DFT results

| Crystal | Case | Theory | Remark | Transition level above valence band of Si (+1/0) [eV] | Transition level below conduction band of Si (+1/0) [eV] | Transition level above valence band of amorphous HfSiO4 (+1/0) [eV] | Transition level below conduction band of amorphous HfSiO4 (+1/0) [eV] | Transition level above valence band of Si (0/-1) [eV] | Transition level below conduction band of Si (0/-1) [eV] |
|---|---|---|---|---|---|---|---|---|---|
| interstitial H near the HfSiO4/Si(001) interface | 0.1 Å into the amorphous HfSiO4 from interface 2, the lower (001) face of Si against HfSiO4, bonded to 2 Si at charge +1, bonded to 1 Si at charge -1 | HSE06 | one site in one model; a metastable level; this method missed its lab check | 0.78 | 0.35 | 4.11 | 1.79 | 0.69 | 0.43 |